First-principles data

When orthorhombic In$_{2}$BaTe$_{2}$S$_{2}$ (Cccm) is calculated with r2SCAN+rVV10, the net magnetic moment μ is 0.00 μB/atom.
We ran r²SCAN on monoclinic IrSc$_{3}$C$_{4}$ (C2/m) and found that its net magnetic moment μ is 0.00 μB/atom.
We ran r²SCAN on tetragonal AlMo$_{3}$V$_{4}$ (P4/mmm) and found that its net magnetic moment μ is 0.00 μB/atom.
When rhombohedral AlSc$_{3}$O$_{6}$ (R$\bar{3}$) is calculated with r2SCANh, the net magnetic moment μ is 0.00 μB/atom.
We ran r²SCAN on tetragonal Bi$_{2}$LaLi (P4/nmm) and found that its net magnetic moment μ is 0.00 μB/atom.
When tetragonal Ba$_{4}$P$_{2}$O (I4/mmm) is calculated with r²SCAN, the net magnetic moment μ is 0.00 μB/atom.
We ran r2SCAN+rVV10 on LiHC2O2 (P21/c) and found that its net magnetic moment μ is 0.00 μB/atom.
When Ca5B4SeO14 (P4/mnc) is calculated with r²SCAN, the net magnetic moment μ is 0.00 μB/atom.
When orthorhombic GaY$_{3}$O$_{6}$ (Cmc2$_{1}$) is calculated with r²SCAN, the net magnetic moment μ is 0.00 μB/atom.
When Heusler InCu$_{2}$Lu is calculated with r2SCAN+rVV10, the net magnetic moment μ is 0.00 μB/atom.
We ran r²SCAN on tetragonal NiThSi (I4$_{1}$md) and found that its net magnetic moment μ is 0.00 μB/atom.
We ran r2SCAN+rVV10 on triclinic antimony thiophosphate (P$\bar{1}$) and found that its net magnetic moment μ is 0.00 μB/atom.
When hexagonal CdLiSb (P6$_{3}$mc) is calculated with r²SCAN, the net magnetic moment μ is 0.00 μB/atom.
When rhombohedral PbSc$_{2}$S (R3m) is calculated with rev-vdW-DF2, the net magnetic moment μ is 0.00 μB/atom.
We ran r2SCAN+rVV10 on Sr2Ca2Sb2O (I4/mmm) and found that its net magnetic moment μ is 0.00 μB/atom.
When TiCo6Ge6 (P6/mmm) is calculated with r²SCAN (remark: the magnetic order is undecided), the net magnetic moment μ is 0.00 μB/atom.
We ran r²SCAN on hexagonal AlNiLa$_{3}$S$_{7}$ (P6$_{3}$) and found that its net magnetic moment μ is 0.00 μB/atom.
We ran r²SCAN on orthorhombic dimolybdenum carbide and found that its net magnetic moment μ is 0.00 μB/atom.
We ran r²SCAN on tetragonal Al$_{2}$CuTc (P4/mmm) and found that its net magnetic moment μ is 0.00 μB/atom.
When monoclinic V$_{3}$Sr$_{2}$O$_{9}$ (Cc) is calculated with HSE, the net magnetic moment μ is 0.00 μB/atom.
When rhombohedral VNb$_{2}$C$_{2}$ (R$\bar{3}$m) is calculated with r²SCAN, the net magnetic moment μ is 0.00 μB/atom.
We ran r²SCAN on tetragonal BeMgSe$_{2}$ (I$\bar{4}$2d) and found that its net magnetic moment μ is 0.00 μB/atom.
When orthorhombic TaSi (Immm) is calculated with r²SCAN, the net magnetic moment μ is 0.00 μB/atom.
We ran HSEsol on chalcopyrite lithium aluminum telluride and found that its net magnetic moment μ is 0.00 μB/atom.